Calculated properties

PBE+rVV10L run on Cu2CdGeTe4 (C2), As_Te (site 1 of 2), +0.75% biaxial strain in the (110) plane, 1/20 doping (remark: doubtful: it includes the strain energy of another functional's geometry) finished: substitution energy = 0.68 eV
LDA run on indium gallium zinc oxide (R3m), Sb_Zn, substituted fraction x = 1/4 (remark: doubtful: it includes the strain energy of another functional's geometry) finished: substitution energy = 3.22 eV
r²SCAN run on molybdenum mononitride (P6_3/mmc), Mn_Mo (site 1 of 2), -0.8% biaxial strain in the (0001) plane, 1/16 doping (remark: doubtful) finished: substitution energy = 0.21 eV
MACE-MPA-0+D3(BJ) (machine-learned potential) run on α-trisilicon tetranitride, Ce_Si (site 1 of 2), substituted fraction x = 1/12 finished: substitution energy = 2.67 eV